Computed values

DFT (r2SCAN) predicts that Sb on Zr's site in amorphous Ru50Zr50 (mean over sites) (remark: not checked against measurements; a learned potential made the glass; only 1 site gave a value; sites were chosen for an easy hop of the host's atom) has a binding energy to a neighbouring Zr vacancy (positive if they attract) of 0.25 eV and a barrier to hop into a neighbouring Zr vacancy of 0.25 eV.